| compound | space group | case | theory | remark | result |
|---|---|---|---|---|---|
| SiTa2 | I4/mcm | Au-on-Si substitution (Au(Si)), 1-in-8 replacement | r2SCAN | - | ΔE_sub 2.09 eV |
| F8MgO2V2 | C2/m | - | MACE-MPA-0+D3(BJ) (machine-learned potential) | - | lowest zone-center optical phonon frequency (negative if imaginary) 60.78 1/cm |
| Ta2WMoO11 | R3m | - | LDA | - | calculated largest eigenvalue gap in the neighborhood of the Fermi level 2.659 eV; calculated occupied-unoccupied gap 2.659 eV |
| ordered Ga0.5Al0.5P0.25As0.75 | Cm | B-on-Ga substitution (B(Ga)) (site 1 of 3), 25% B substitution | HSE06 | - | calculated largest eigenvalue gap in the neighborhood of the Fermi level 1.804 eV; calculated occupied-unoccupied gap 1.804 eV |
| CoMn2Ni9 | P4/mmm | Fe-on-Mn substitution (Fe(Mn)), 1-in-8 replacement | r2SCAN | - | length of lattice vector a 3.521 Å; cell length c 10.62 Å; average of the 12 shortest interatomic distances from the doping site 2.487 Å; change in cell volume per atom -0.164 % |
| CdIn5Pd2 | Amm2 | - | PBEsol | doubtful: the cell and its end members may not have kept one structure | PdIn3–PdCd3 mixing energy (Cmcm endmembers as reference) -4.556 meV/atom |
| Co3FePd3 | Imm2 | (100) surface, 4.0 Å thick film | r2SCAN | - | work function Φ 4.40 eV |
| SrGaSiH | P3m1 | (11-20) surface, 4.2 Å film | TASK | - | calculated smallest direct gap 1.592 eV |